cyclo[C(CHCH3)CHCHCHCH] adsorbed on Mo(110) was studied in r²SCAN+rVV10//rev-vdW-DF2 (remark: the same calculation in rev-vdW-DF2 missed its lab check), where its chemisorption or physisorption energy (negative if bound) equals -4.12 eV and its formation energy with CH4(g) and H2(g) as reference states equals 5.22 eV.

Within LAK on r²SCAN geometries, an O atom (bonded to 3 In; 3.40 Å from the defect) at interstitial H (charge +1; as a hydroxyl; nearest metals Zn at 2.4 Å, In at 2.7 Å, In at 2.9 Å, Zn at 2.9 Å and In at 2.9 Å) in amorphous InGaZnO4 (remark: such values missed their lab check; a learned potential made the glass; includes a lasting rearrangement of the glass) is found to have a ¹⁷O quadrupole coupling C_Q (eQV_zz/h) of 3.11 MHz.

an isolated pair of neutral V and Zr atoms (lowest electronic state found) was studied in scalar-relativistic r²SCAN, where its energy of the HOMO with the atoms 2 Å apart equals -3.52 eV.

The P interstitial in TiSi2 (#70) (most stable site, P takes a site of Si and pushes that atom out, P next to 4 Si and 4 Ti, host Si displaced off the lattice sites) was studied in r²SCAN (remark: rough, from a coarse k-mesh), where its trace of the relaxation volume tensor equals 16.9 Å3.

Within HSE06 on r²SCAN geometries, an In atom (bonded to 5 O and 1 H; to 6 O without the defect; 2.26 Å from the defect) at an O vacancy holding one H (charge +1; as H on metal; the missing O was bonded to 3 In and 1 Zn; nearest metals In at 2.1 Å, In at 2.3 Å, Zn at 2.3 Å, In at 2.4 Å and Zn at 3.2 Å) in amorphous In-Ga-Zn oxide (In:Ga:Zn = 4:2:3) (remark: such values missed their lab check, which had only other elements; a learned potential made the glass) is found to have a ¹¹⁵In NMR quadrupolar coupling parameter C_Q of 307 MHz.

Within HSE06 ΔSCF on r²SCAN geometries, a pair made of a Ge atom occupying a Ga lattice site and a Ga vacancy in beta-Ga2O3 (charge -2, on the Ga site with 4 O at 1.84 to 1.87 Å, atom: Ge with 6 O at 1.85 to 1.94 Å, part of the defect) (remark: such values missed their lab check) is found to have a Ge 2p binding energy minus that of germanium substituting for gallium in charge state +1 of -1.89 eV.

Within r²SCAN+rVV10, t-phase Hf0.5Zr0.5O2 (space group P42/nmc) with 37.5 cation% Ce (stress-free, one quasi-random Ce12Hf10Zr10O64 cell) (remark: not checked against measurements; the tetragonal cell is distorted, and is tetragonal only on average) is found to have a bulk modulus (Voigt–Reuss–Hill average) of 149 GPa and a G_VRH of 55 GPa.

Within r²SCAN+rVV10, P21/c Hf0.5Zr0.5O2 with 6.25% of the cations replaced by La, charge-balanced by O vacancies at 1.56% site concentration (clamped to the polar phase's (111) plane at 0% biaxial strain, in its own lowest orientation, one quasi-random Hf15Zr15La2O63 cell) (remark: not checked against measurements; the monoclinic phase is strongly distorted) is found to have an orientationally averaged static dielectric constant, clamped cell of 20.9, a clamped out-of-plane static dielectric constant, long axis tilted ~55° and 2-fold axis ~55° from the film normal, the normal lying within the obtuse angle of 22.6, a one third of the trace of the optical dielectric tensor of 4.90, a lowest eigenvalue of the clamped static dielectric tensor of 18.7, an intermediate principal static dielectric constant at constant strain of 20.5 and a highest principal component of the static clamped-strain permittivity of 23.5.